[GGA-PBEsol] Rh7Ni2 (P-31m, #162), (10-10) face, 7.9 Å thick film: electronic density of states near the Fermi level (within about 0.2 eV) = 1.782 states/eV per atom, spin polarization around the Fermi energy = -4.06 %, highest spin magnetic moment among all atomic sites = 0.458 Bohr magnetons
[GGA-PBEsol] BaTiBi3 (P63/mmc, #194): electronic density of states near the Fermi level (within about 0.2 eV) = 0.612 states/eV per atom, Hill shear modulus = 12.75 GPa, isotropic Young's modulus in the Voigt–Reuss–Hill (VRH) scheme = 35.04 GPa, C11 = 61.18 GPa, C12 = 41.75 GPa, C13 = 37.16 GPa
[HSE06 hybrid DFT] LaAg2Sn (P63/mmc, #194), (11-20) face, 11.9 Å thick film: electronic density of states near the Fermi level (within about 0.2 eV) = 0.541 states/eV per atom
[r2SCAN meta-GGA] YMnC2 (P63/mmc, #194), (11-20) face, 5.0 Å thick film (remark: doubtful: the cells may differ in a second way, such as a distortion that only some of them made, so their differences needn't come from the stated change): electronic density of states near the Fermi level (within about 0.2 eV) = 0.387 states/eV per atom, spin polarization around the Fermi energy = 4.44 %, highest spin magnetic moment among all atomic sites = 2.442 Bohr magnetons
[GGA-PBEsol] Ca2Pd3 (Cmce, #64), (110) face, 7.0 Å thick film: electronic density of states near the Fermi level (within about 0.2 eV) = 0.446 states/eV per atom
[vdW-DF] IrCo2Al4 (R-3m, #166), (0001) face, 6.5 Å thick film: electronic density of states near the Fermi level (within about 0.2 eV) = 0.669 states/eV per atom
[DFT-LDA] Ag9Cu (P4/mmm, #123), (110) face, 8.1 Å thick film: electronic density of states near the Fermi level (within about 0.2 eV) = 0.294 states/eV per atom
[optPBE-vdW] Nb4CrN5 (I4/m, #87), (001) face, 8.6 Å thick film: electronic density of states near the Fermi level (within about 0.2 eV) = 0.421 states/eV per atom, spin polarization around the Fermi energy = 12.93 %, highest spin magnetic moment among all atomic sites = 3.159 Bohr magnetons
[r2SCAN meta-GGA] IrPdZnSn (I-4m2, #119), (100) face, 6.2 Å thick film: electronic density of states near the Fermi level (within about 0.2 eV) = 0.455 states/eV per atom
[HISS] HfTa2Al2 (P4/mbm, #127), (101) face, 10.8 Å thick film: electronic density of states near the Fermi level (within about 0.2 eV) = 0.387 states/eV per atom
[SOGGA] HfZr4Zn (P4/mmm, #123), (110) face, 8.9 Å thick film: electronic density of states near the Fermi level (within about 0.2 eV) = 1.556 states/eV per atom
[WC] Pd6Cu2Ge (P-62m, #189), (10-10) face, 6.3 Å thick film: electronic density of states near the Fermi level (within about 0.2 eV) = 0.532 states/eV per atom
[HSE06 hybrid DFT] TaPt2 (Pnma), (001) surface, 17.0 Å film: electronic density of states near the Fermi level (within about 0.2 eV) = 0.353 states/eV per atom
[r2SCAN meta-GGA] HfTaVC2 (R3m, #160), (11-20) face, 6.2 Å thick film: electronic density of states near the Fermi level (within about 0.2 eV) = 0.532 states/eV per atom
[DFT-LDA] YNi2CuGa4 (R-3m): electronic density of states near the Fermi level (within about 0.2 eV) = 0.440 states/eV per atom
[GGA-PBEsol] ordered YTe0.5S0.5 (R3m, #160), (11-20) face, 5.9 Å thick film: electronic density of states near the Fermi level (within about 0.2 eV) = 0.656 states/eV per atom